DFT results

formula & symmetry & system & functional & lowest zone-center optical phonon frequency (negative if imaginary) [cm⁻¹] \\
\hline
calcium chromium manganese phosphide (CaCrMnP$_2$) & I$\bar{4}$m2, no. 119 & - & PET-OMat-S (machine-learned potential) & 172.8 \\
In$_5$N$_2$PAs$_2$ & R3m, no. 160 & ε$_{biax}$ = +1.6% in the (0001) plane & PET-OMAD-S (machine-learned potential) & 31.72 \\